interstitial O near the interface of amorphous SiO2 on amorphous InGaZnO4 (model 2), defect bonded to 2 In and 1 Zn at q = +2 and to 2 In and 1 Zn at q = -2, located in amorphous InGaZnO4 1.1 Å from interface 2
functional: r²SCAN
remark: one site in one model; the glass itself may hold the carrier; the defect moves or rebonds away from this site; the same calculation in HSE06 missed its lab check
E(+1/0) − E_V, with E_V of amorphous InGaZnO4: 0.26 eV